Simulation summary

## interstitial fluorine close to the interface of SiO2 with the (001) face of silicon (model 2), 1.3 Å into the Si from interface 1, bonded to 2 Si at charge +1, bonded to 1 Si at charge -1, Fermi level at the VBM of Si, against F2 molecules
HSE06 hybrid DFT results
remark: one site in one model; includes a wider rearrangement of the stack; the defect moves or rebonds away from this site; not checked against measurements
E^f (q = 0): -3.22 eV

## adsorbed CH2CH2OH on Mo(110) with preadsorbed PF3 at 3.6 per nm², 1.12 nm² cell
r2SCAN+rVV10//rev-vdW-DF2 results
remark: the same calculation in rev-vdW-DF2 missed its lab check on clean surfaces
energy of formation from CH4(g), H2O(g) and H2(g): 0.65 eV
ΔΔE_ads vs. clean surface (positive = weaker binding): -0.26 eV

## V_As close to the interface of Al2O3 and As-terminated In0.5Ga0.5As(001), 3.8 Å into the In0.5Ga0.5As from interface 1, the upper As-terminated (001) face of In0.5Ga0.5As against Al2O3, at a site bonded to 2 Ga + 2 In, Fermi level at the VBM of In0.5Ga0.5As, against grey As
r2SCAN meta-GGA results
remark: one site in one model; not checked against measurements
E^f (q = +3): 3.37 eV
E^f (q = +2): 3.27 eV

## Ru(CH3NC(CH3)NCH2) adsorbed on Al/Ru-terminated RuAl(110)
RPBE//rev-vdW-DF2 results
remark: the same calculation in rev-vdW-DF2 missed its lab check
formation energy ΔEf with respect to solid ruthenium and gaseous CH4, NH3 and H2: 6.39 eV